Computed values

With RPBE, we obtain for Cr4GaTlC2 (space group P-6m2) a density of states within about 0.2 eV of the Fermi energy of 0.999 states/eV per atom.

Calculations on Ga1 Na1 Te2 (space group I4/mcm) with PBEsol yield a G_Hill of 10.41 GPa, a VRH-averaged elastic modulus E of 27.53 GPa, a C11 of 32.21 GPa, a C12 of 27.29 GPa, a C13 of 10.62 GPa and a C33 of 74.72 GPa.